ordered In0.5Ga0.5Se in Cm, 2D sheet, 2-layer by PBEsol+D3 => cleaving energy 0.64 J/m²